Relaxed structures from a DFT study of interstitial B at the 30° Shockley partial in C (Fd-3m)

They can include metastable forms and reference structures, such as a clean host or a free molecule. Learned potentials proposed many of the starting structures, and made any amorphous part.

The defect in the dipole's cell (BC576, charge +1), relaxed in r2SCAN:
577
Lattice="13.4648 -12.3769 0.6472 12.7765 12.3769 -0.4994 0 0 10.0687" pbc="T T T"
C 7.856 5.916 -0.174
C 10.813 3.852 -0.056
C 16.618 4.383 -0.074
C 12.256 5.909 -0.054
C 16.609 5.914 -0.087
C 9.329 6.425 -0.107
C 13.71 6.421 -0.05
C 18.053 6.432 -0.129
C 9.344 7.973 -0.085
C 9.402 1.783 -0.024
C 13.773 1.8 0.013
C 10.848 2.31 -0.017
C 15.208 2.321 -0.009
C 15.178 3.86 -0.043
C 12.266 4.367 -0.044
C 13.719 7.961 -0.037
C 10.819 8.483 -0.042
C 15.17 8.471 -0.046
C 10.86 10.027 0.008
C 15.194 10.01 -0.011
C 12.334 10.544 0.029
C 8.116 -0.292 0.132
C 12.397 -0.261 0.085
C 9.508 0.238 0.076
C 13.829 0.257 0.066
C 8.141 -1.853 0.204
C 16.828 -1.791 0.179
C 18.375 -4.364 0.312
C 6.735 -3.941 0.31
C 6.734 -2.454 0.301
C 5.279 -4.428 0.372
C 19.851 -3.835 0.386
C 19.845 -2.261 0.379
C 3.852 -1.86 0.465
C 21.385 -1.786 0.638
C 3.886 -0.282 0.556
C 2.506 0.251 0.618
C 2.63 1.816 0.738
C 25.887 -0.264 0.757
C 24.474 0.265 0.795
C 4.13 2.317 0.802
C 21.539 -0.213 0.935
C 4.161 3.863 0.863
C 21.668 2.398 0.995
C 21.682 3.919 1.007
C 5.643 4.358 0.978
C 7.121 6.442 1.047
C 20.227 1.918 1.128
C 8.607 3.842 1.14
C 18.78 4.426 1.119
C 18.778 5.94 1.11
C 6.026 -0.436 1.199
C 7.183 1.745 1.154
C 8.638 2.295 1.187
C 17.364 2.346 1.213
C 13.001 3.855 1.225
C 17.345 3.884 1.176
C 10.07 4.363 1.18
C 14.447 4.371 1.216
C 10.063 5.909 1.17
C 14.436 5.909 1.205
C 11.527 6.422 1.199
C 15.883 6.423 1.185
C 11.541 7.966 1.217
C 15.888 7.955 1.193
C 13.003 8.478 1.233
C 14.568 -0.256 1.339
C 18.887 -0.211 1.326
C 11.657 0.252 1.334
C 15.992 0.267 1.317
C 11.592 1.796 1.267
C 15.94 1.813 1.255
C 13.034 2.314 1.26
C 13.04 10.021 1.274
C 14.496 10.536 1.276
C 11.758 -10.54 1.379
C 13.212 -10.026 1.381
C 13.242 -8.483 1.426
C 14.703 -7.973 1.444
C 11.787 -4.374 1.45
C 13.232 -3.859 1.441
C 13.197 -2.318 1.409
C 10.287 -1.814 1.417
C 14.637 -1.8 1.403
C 10.226 -0.271 1.36
C 7.346 0.203 1.35
C 10.352 -7.955 1.467
C 10.354 -6.423 1.477
C 14.712 -6.43 1.464
C 11.801 -5.911 1.458
C 16.176 -5.919 1.497
C 16.165 -4.372 1.488
C 8.886 -3.88 1.494
C 17.627 -3.851 1.53
C 8.86 -2.343 1.463
C 17.592 -2.303 1.485
C 6.008 -1.908 1.548
C 19.05 -1.753 1.522
C 20.216 0.438 1.47
C 19.117 -6.453 1.621
C 7.454 -5.931 1.559
C 7.449 -4.413 1.554
C 20.596 -4.369 1.691
C 4.556 -3.915 1.655
C 4.572 -2.392 1.67
C 22.082 -3.879 1.805
C 4.738 0.213 1.791
C 22.12 -2.336 1.87
C 23.622 -1.825 1.92
C 1.791 -0.271 1.858
C 0.378 0.258 1.892
C 23.756 -0.258 2.033
C 22.374 0.277 2.103
C 4.865 1.765 2.057
C 22.396 1.863 2.188
C 6.386 2.247 2.303
C 6.385 3.823 2.287
C 20.958 4.433 2.289
C 7.857 5.917 2.343
C 19.502 2.458 2.369
C 19.5 3.945 2.357
C 7.858 4.354 2.358
C 16.618 4.385 2.444
C 16.609 5.917 2.432
C 9.329 6.427 2.41
C 18.054 6.438 2.39
C 9.344 7.975 2.428
C 18.12 0.289 2.54
C 9.393 1.782 2.497
C 13.774 1.801 2.531
C 18.093 1.852 2.465
C 10.844 2.308 2.503
C 15.208 2.322 2.509
C 10.811 3.851 2.462
C 15.179 3.862 2.475
C 12.266 4.367 2.474
C 12.256 5.909 2.465
C 13.711 6.422 2.468
C 13.721 7.962 2.482
C 10.82 8.483 2.475
C 15.175 8.473 2.472
C 10.864 10.026 2.522
C 15.207 10.015 2.506
C 12.334 10.543 2.547
C 13.92 -10.549 2.624
C 12.402 -0.26 2.603
C 16.725 -0.242 2.595
C 9.468 0.24 2.607
C 13.832 0.258 2.585
C 11.056 -10.011 2.663
C 15.39 -10.035 2.651
C 11.074 -8.471 2.703
C 15.426 -8.491 2.703
C 12.524 -7.963 2.695
C 12.529 -6.424 2.711
C 9.628 -5.914 2.749
C 13.983 -5.913 2.717
C 9.617 -4.384 2.74
C 13.97 -4.372 2.71
C 11.056 -3.863 2.709
C 15.423 -3.857 2.723
C 11.024 -2.324 2.678
C 15.385 -2.315 2.686
C 8.118 -1.834 2.727
C 12.459 -1.804 2.656
C 16.831 -1.788 2.694
C 8.024 -0.3 2.661
C 16.9 -7.988 2.754
C 8.182 -6.43 2.792
C 16.911 -6.436 2.774
C 18.382 -5.925 2.842
C 18.38 -4.362 2.827
C 6.715 -3.896 2.832
C 6.701 -2.352 2.823
C 5.275 -4.416 2.892
C 19.858 -3.835 2.897
C 19.861 -2.266 2.877
C 3.887 -1.859 2.981
C 21.406 -1.785 3.105
C 3.992 -0.301 3.062
C 2.556 0.246 3.119
C 20.278 0.434 3.17
C 2.643 1.811 3.25
C 25.888 -0.264 3.278
C 21.606 -0.223 3.278
C 24.48 0.265 3.307
C 4.136 2.31 3.315
C 4.165 3.861 3.377
C 20.261 1.91 3.535
C 21.683 2.409 3.473
C 21.688 3.926 3.511
C 5.645 4.357 3.494
C 18.783 4.421 3.637
C 18.78 5.937 3.63
C 7.121 6.445 3.564
C 7.16 1.738 3.682
C 8.631 2.289 3.707
C 17.371 2.344 3.726
C 8.603 3.841 3.659
C 13.002 3.855 3.743
C 17.348 3.882 3.695
C 10.068 4.364 3.699
C 14.447 4.371 3.733
C 10.061 5.913 3.688
C 14.436 5.908 3.723
C 11.526 6.424 3.718
C 15.883 6.422 3.704
C 11.539 7.968 3.735
C 15.887 7.953 3.714
C 18.969 -0.205 3.763
C 11.66 0.252 3.844
C 15.999 0.267 3.835
C 11.594 1.796 3.784
C 15.944 1.812 3.773
C 13.035 2.314 3.777
C 13.003 8.479 3.751
C 13.039 10.021 3.789
C 14.498 10.537 3.791
C 11.761 -10.539 3.892
C 13.213 -10.024 3.898
C 13.243 -8.481 3.942
C 13.198 -2.317 3.927
C 10.288 -1.814 3.929
C 14.64 -1.8 3.92
C 10.233 -0.27 3.868
C 14.572 -0.256 3.86
C 7.27 0.202 3.936
C 10.355 -7.951 3.979
C 14.704 -7.971 3.961
C 10.356 -6.421 3.993
C 14.714 -6.427 3.981
C 11.802 -5.909 3.975
C 16.178 -5.917 4.013
C 11.788 -4.373 3.967
C 16.169 -4.368 4.004
C 8.886 -3.88 4.005
C 13.234 -3.858 3.958
C 17.635 -3.845 4.044
C 8.862 -2.343 3.975
C 17.605 -2.294 3.995
C 19.078 -1.742 4.018
C 19.118 -6.452 4.137
C 7.455 -5.93 4.067
C 7.45 -4.413 4.061
C 20.596 -4.365 4.206
C 4.552 -3.919 4.18
C 4.562 -2.4 4.208
C 5.983 -1.905 4.16
C 22.08 -3.873 4.316
C 22.12 -2.331 4.366
C 23.615 -1.821 4.43
C 1.801 -0.272 4.366
C 4.659 0.22 4.376
C 0.385 0.259 4.398
C 5.97 -0.433 4.524
C 23.729 -0.253 4.53
C 22.314 0.296 4.505
C 4.844 1.775 4.587
C 22.376 1.863 4.672
C 6.378 2.259 4.824
C 6.381 3.828 4.805
C 20.96 4.427 4.798
C 19.534 2.372 4.859
C 19.519 3.905 4.861
C 7.857 4.356 4.876
C 7.855 5.921 4.86
C 16.61 5.913 4.95
C 9.326 6.434 4.929
C 18.055 6.43 4.908
C 9.338 7.991 4.946
C 18.204 0.298 5.034
C 9.401 1.784 5.011
C 13.775 1.8 5.048
C 18.118 1.835 4.971
C 10.847 2.31 5.019
C 15.211 2.321 5.025
C 10.812 3.853 4.979
C 15.18 3.86 4.992
C 12.266 4.368 4.991
C 16.62 4.382 4.961
C 12.255 5.91 4.982
C 13.71 6.422 4.986
C 13.718 7.962 5
C 10.814 8.49 4.993
C 15.169 8.471 4.991
C 10.853 10.033 5.039
C 15.193 10.01 5.026
C 13.923 -10.549 5.138
C 12.397 -0.261 5.12
C 16.765 -0.244 5.094
C 9.507 0.238 5.111
C 13.83 0.257 5.102
C 12.33 10.547 5.065
C 11.048 -10.013 5.172
C 15.393 -10.036 5.166
C 11.071 -8.472 5.216
C 15.427 -8.492 5.218
C 12.523 -7.964 5.211
C 12.529 -6.424 5.228
C 13.983 -5.912 5.234
C 13.971 -4.371 5.226
C 11.055 -3.862 5.226
C 15.426 -3.856 5.239
C 11.022 -2.323 5.195
C 15.391 -2.313 5.2
C 8.141 -1.853 5.24
C 12.457 -1.804 5.173
C 16.843 -1.786 5.204
C 8.116 -0.292 5.168
C 16.901 -7.989 5.27
C 8.18 -6.429 5.307
C 16.912 -6.436 5.29
C 9.627 -5.914 5.265
C 9.615 -4.383 5.257
C 18.381 -4.359 5.342
C 6.735 -3.941 5.346
C 6.734 -2.454 5.337
C 18.383 -5.924 5.358
C 5.28 -4.429 5.41
C 19.857 -3.828 5.412
C 19.859 -2.252 5.386
C 3.851 -1.859 5.502
C 21.397 -1.772 5.595
C 3.886 -0.281 5.593
C 21.587 -0.219 5.662
C 2.505 0.251 5.655
C 25.888 -0.263 5.788
C 24.477 0.267 5.812
C 2.63 1.816 5.774
C 4.13 2.317 5.837
C 4.161 3.864 5.897
C 21.674 2.413 5.986
C 21.683 3.926 6.025
C 5.644 4.359 6.012
C 20.247 1.914 6.101
C 18.791 4.401 6.149
C 18.784 5.926 6.145
C 7.119 6.448 6.081
C 6.026 -0.436 6.235
C 20.275 0.418 6.22
C 7.182 1.746 6.189
C 8.638 2.295 6.222
C 17.379 2.338 6.239
C 8.606 3.844 6.174
C 17.353 3.874 6.208
C 10.069 4.366 6.214
C 10.06 5.915 6.204
C 14.437 5.908 6.24
C 11.525 6.426 6.234
C 15.884 6.422 6.22
C 15.889 7.954 6.229
C 18.92 -0.209 6.328
C 16.011 0.266 6.341
C 11.593 1.795 6.302
C 15.951 1.809 6.286
C 13.036 2.313 6.294
C 13.002 3.854 6.26
C 14.449 4.37 6.25
C 11.536 7.971 6.252
C 13 8.481 6.268
C 13.034 10.024 6.309
C 14.492 10.538 6.312
C 11.758 -10.539 6.404
C 13.212 -10.025 6.412
C 13.199 -2.317 6.442
C 14.642 -1.8 6.434
C 10.226 -0.271 6.395
C 14.578 -0.257 6.369
C 7.346 0.203 6.385
C 11.657 0.252 6.369
C 13.242 -8.482 6.458
C 10.353 -7.952 6.495
C 14.704 -7.973 6.478
C 10.355 -6.423 6.51
C 14.713 -6.429 6.498
C 11.802 -5.91 6.491
C 16.177 -5.918 6.53
C 11.788 -4.373 6.484
C 16.167 -4.37 6.52
C 8.886 -3.882 6.529
C 13.234 -3.858 6.475
C 8.86 -2.344 6.498
C 17.6 -2.3 6.512
C 10.287 -1.815 6.452
C 19.061 -1.75 6.539
C 7.456 -5.937 6.593
C 7.45 -4.417 6.59
C 17.631 -3.849 6.561
C 6.009 -1.909 6.583
C 19.116 -6.451 6.655
C 20.59 -4.359 6.725
C 4.557 -3.916 6.691
C 4.572 -2.393 6.705
C 22.067 -3.854 6.842
C 4.737 0.214 6.827
C 22.099 -2.285 6.898
C 1.784 -0.271 6.895
C 0.365 0.26 6.928
C 22.406 0.339 6.89
C 23.6 -1.81 6.957
C 23.732 -0.251 7.057
C 4.865 1.766 7.092
C 22.393 1.887 7.172
C 6.385 2.248 7.338
C 6.384 3.824 7.321
C 20.96 4.414 7.323
C 19.513 2.396 7.41
C 19.511 3.909 7.395
C 7.857 4.355 7.392
C 7.855 5.92 7.377
C 9.325 6.433 7.443
C 18.057 6.43 7.423
B 21.039 0.193 7.465
C 9.393 1.782 7.531
C 18.102 1.837 7.5
C 10.844 2.308 7.536
C 15.214 2.319 7.541
C 10.811 3.851 7.496
C 15.182 3.859 7.508
C 12.265 4.367 7.508
C 16.623 4.38 7.477
C 12.255 5.91 7.498
C 16.612 5.913 7.465
C 13.711 6.422 7.502
C 9.337 7.989 7.464
C 13.72 7.963 7.515
C 10.812 8.49 7.51
C 15.174 8.473 7.506
C 15.205 10.015 7.54
C 12.404 -0.261 7.635
C 16.739 -0.245 7.619
C 9.468 0.24 7.641
C 13.837 0.257 7.616
C 18.146 0.292 7.569
C 13.778 1.8 7.563
C 10.848 10.035 7.561
C 12.322 10.548 7.583
C 13.913 -10.549 7.659
C 11.056 -10.004 7.689
C 15.386 -10.035 7.686
C 11.071 -8.468 7.734
C 15.423 -8.492 7.738
C 12.523 -7.963 7.728
C 12.528 -6.424 7.745
C 13.97 -4.372 7.743
C 11.056 -3.865 7.743
C 11.024 -2.325 7.711
C 15.387 -2.315 7.717
C 12.46 -1.805 7.689
C 16.833 -1.79 7.724
C 8.024 -0.3 7.695
C 16.898 -7.989 7.788
C 8.183 -6.441 7.827
C 16.909 -6.438 7.808
C 9.627 -5.92 7.784
C 13.982 -5.913 7.751
C 9.616 -4.387 7.775
C 15.423 -3.858 7.756
C 8.119 -1.835 7.761
C 18.379 -5.927 7.877
C 5.277 -4.421 7.925
C 18.373 -4.366 7.863
C 6.716 -3.899 7.866
C 19.844 -3.841 7.936
C 6.701 -2.354 7.857
C 19.828 -2.278 7.931
C 3.886 -1.859 8.015
C 3.99 -0.301 8.096
C 21.331 -1.809 8.213
C 2.551 0.246 8.154
C 25.862 -0.261 8.316
C 2.64 1.811 8.284
C 4.135 2.309 8.349
C 24.434 0.274 8.351
C 4.163 3.86 8.411
C 21.674 2.376 8.54
C 5.644 4.356 8.528
C 21.684 3.907 8.554
C 7.118 6.443 8.6
C 7.161 1.738 8.716
C 20.231 1.905 8.677
C 8.631 2.289 8.741
C 8.603 3.84 8.692
C 17.349 3.877 8.729
C 10.068 4.363 8.73
C 18.786 4.408 8.674
C 10.061 5.912 8.72
C 18.782 5.929 8.663
C 11.525 6.424 8.75
C 15.883 6.421 8.736
C 15.887 7.952 8.746
C 21.338 -0.332 8.819
C 20.163 0.402 8.78
C 11.594 1.795 8.816
C 15.945 1.81 8.807
C 13.036 2.313 8.809
C 17.372 2.34 8.765
C 13.002 3.854 8.776
C 14.448 4.37 8.766
C 14.437 5.907 8.756
C 11.538 7.969 8.767
C 13.002 8.48 8.783
C 13.037 10.023 8.822
C 14.496 10.537 8.823
C 11.74 -10.539 8.931
C 13.203 -10.026 8.934
C 10.233 -0.27 8.902
C 14.573 -0.257 8.891
C 18.865 -0.224 8.864
C 11.661 0.252 8.877
C 16.001 0.266 8.868
C 13.238 -8.483 8.978
C 10.351 -7.96 9.018
C 14.701 -7.974 8.996
C 10.353 -6.427 9.029
C 14.711 -6.43 9.016
C 11.8 -5.913 9.01
C 16.174 -5.92 9.048
C 11.787 -4.375 9.002
C 16.163 -4.373 9.039
C 8.886 -3.883 9.04
C 13.233 -3.859 8.993
C 8.862 -2.345 9.009
C 13.198 -2.318 8.96
C 17.585 -2.307 9.037
C 10.289 -1.815 8.963
C 14.639 -1.801 8.953
C 7.27 0.202 8.969
C 7.456 -5.938 9.101
C 7.45 -4.417 9.095
C 17.624 -3.853 9.081
C 19.035 -1.762 9.076
C 19.116 -6.454 9.172
C 20.59 -4.369 9.247
C 4.552 -3.92 9.212
C 4.562 -2.4 9.24
C 5.983 -1.906 9.193
C 22.076 -3.881 9.365
C 1.795 -0.272 9.398
C 4.659 0.219 9.409
C 0.374 0.259 9.433
C 22.112 -2.342 9.45
C 23.603 -1.819 9.48
C 5.97 -0.433 9.557
C 23.703 -0.253 9.607
C 4.844 1.775 9.62
C 22.294 0.3 9.75
C 22.364 1.858 9.764
C 6.381 3.826 9.839
C 20.958 4.419 9.844
C 6.378 2.259 9.858
C 19.509 3.916 9.918
C 7.857 4.354 9.91
C 18.098 1.838 10.026
C 19.509 2.394 9.955
C 16.737 -0.246 10.149
C 18.151 0.292 10.114
C 13.917 -10.55 10.173
C 11.041 -10.017 10.223
C 15.39 -10.037 10.2
C 12.52 -7.967 10.247
C 11.021 -2.324 10.229
C 15.383 -2.316 10.237
C 12.457 -1.805 10.207
C 11.066 -8.476 10.258
C 15.425 -8.493 10.253
C 16.899 -7.991 10.304
C 8.181 -6.434 10.344
C 12.527 -6.426 10.264
C 16.909 -6.438 10.325
C 9.626 -5.917 10.301
C 13.981 -5.915 10.269
C 9.614 -4.384 10.292
C 13.968 -4.373 10.261
C 11.054 -3.864 10.26
C 15.421 -3.859 10.275
C 18.38 -5.927 10.394
